{"compound": "boron nitride (BN)", "space_group": "P6̄m2, No. 187", "system": "sheet, 4-layer", "lab value": "BN (cubic, F-43m): electron affinity = -0.3 eV", "method": "DFT (LDA)", "remark": "doubtful", "conduction band minimum below the vacuum level [eV]": 1.9}